compound & case & method & remark & result \\
\hline
adsorbed layer of B atoms on Rh(100) & simulation cell of 1.16 nm² in the surface plane & optB88-vdW//rev-vdW-DF2 & the surface itself rearranges; may be far too high, as forms that rebuild the surface were set aside; the thin slab's top layer has slid & ΔE_f per adsorbate at 16.3 nm^-2 vs. BH3(g) and H2(g), mean -1.75 eV; ΔE_f per adsorbate at 19.8 nm^-2 vs. BH3(g) and H2(g), mean -1.67 eV; ΔE_f per adsorbate at 20.7 nm^-2 vs. BH3(g) and H2(g), mean -1.62 eV \\
reaction Ru(C6H6)(chd)* → Ru(chd)* + C6H6* on Al-terminated RuAl(100) precovered with 16.1 H per nm² & 1.61 nm² cell, chd: 1,3-cyclohexadiene & optB88-vdW//rev-vdW-DF2 & the same calculation in rev-vdW-DF2 missed its lab check on clean surfaces' barriers; DFT didn't follow the whole path & energy barrier for the surface reaction from the adsorbed initial state 1.22 eV \\